DFT results

With r2SCAN+U, at the ground state's structure, we obtain for NaCaAl(PO₄)(OH)F₂ in P2₁/m, No. 11 an estimated energy separation from the Ce³⁺ 5d state to the conduction band minimum of 1.70 eV. Calculations on the (0001) facet of Zr₂NbAlB₈ in P6/mmm, No. 191 with r2SCAN yield a surface energy σ of 1.45 J m⁻². Calculations on Ag₁₃Zn₂ in C2/m, No. 12 with r2SCAN yield a mass per unit volume of 10.07 g/cc, an E_compound − E_competing phases of 9 meV/atom, a crystal binding energy relative to isolated atoms of 2.69 eV per atom and a N(EF) of 0.27 per eV per atom. Calculations on the (001) facet of BiMoO₄ in Pnna, No. 52 with r2SCAN yield a surface energy σ of 0.58 J m⁻². With optB86b-vdW, we obtain for Ba₂PtAl in R3m, No. 160 a mass per unit volume of 5.64 g/cc, an E_compound − E_competing phases of 47 meV/atom and a N(EF) of 1.25 per eV per atom. Calculations on Zn₁₆Ga₈PO₁₆N₇ in Pm, No. 6 with B3LYP yield a ΔHf of -1.24 eV per atom. With r2SCAN, we obtain for La₃Al₂O₇ in I4/mmm, No. 139 a mass per unit volume of 6.73 g/cc, an E_compound − E_competing phases of 63 meV/atom, a crystal binding energy relative to isolated atoms of 6.72 eV per atom and a N(EF) of 0.19 per eV per atom. With r2SCAN, we obtain for Ta₅Ga₃ in I4/mcm, No. 140 a crystal elongation from the Wulff construction of 1.03, a flatness of the Wulff polyhedron of 1, a Wulff area fraction of the main facet family of 36.9 %, a weighted surface energy of the Wulff shape of 2.46 J m⁻², a formation energy of a 5 nm nanoparticle of -0.008 eV per atom and a sphericity of the Wulff shape of 0.97. With PBEsol, we obtain for Cr3Si-type Nb₃Pt a ΔHf of -0.42 eV per atom. Calculations on GdV₂O₄ in Pnma, No. 62 with r2SCAN+rVV10 yield a mass per unit volume of 7.09 g/cc, an E_compound − E_competing phases of 41 meV/atom and a crystal binding energy relative to isolated atoms of 6.64 eV per atom. Calculations on the (301̄) facet of CaZn₃₁O₁₆Se₁₆ in C2, No. 5 with r2SCAN yield a surface energy σ of 0.54 J m⁻². Calculations on Mg3HfRh4 in P4/mmm with r2SCAN yield a net spin moment of 0.00 μB per atom.